First-principles data

crystal, space group, method, remark, magnetic moment [Bohr magnetons per atom]
CsCrO2, C2/m, r²SCAN+U, -, 0.0
CaP2Rh4, Cmmm, r²SCAN+rVV10, -, 0.0
AsBa3I3, Pmmm, DFT (r2SCAN), -, 0.0
ordered K0.5Na0.5Br, R-3m, DFT (PBE), -, 0.0
LiH6AsO6, R3, r²SCAN+rVV10, -, 0.0
LaTl, P4/mmm, DFT (r2SCAN), the magnetic order is undecided, 0.0
K2FeBeH6, P-3m1, DFT (r2SCAN), -, 0.0
Cu2Fe2Na3O8, Pm, r²SCAN+U, the magnetic order is undecided, 0.2
Ce3Sb, Pm-3m, DFT (PBE), -, 0.7
InLiPdSc, F-43m, DFT (PBE), -, 0.0
AgZnF5, P-1, DFT (r2SCAN), -, 0.0
Au2DyGa, P2_1/c, DFT (PBE), 4f moments left out, 0.0
Al9Ni2Sr, P6/mmm, DFT (r2SCAN), -, 0.0
CrCuO5V, C2/c, r²SCAN+U, -, 0.0
H4SrZn, P2_1/m, DFT (PBEsol), -, 0.0
CrLi4Mn3O8, C2/m, r²SCAN+U, the magnetic order is undecided, 0.0